Simulation summary

[r2SCAN+rVV10 with HSE06 band edges] C2/m indium germanate (010) on I-42d copper indium sulfide (101): valence band step from CuInS2 to In2Ge2O7 = -2.91 eV, conduction band step from CuInS2 to In2Ge2O7 = -0.225 eV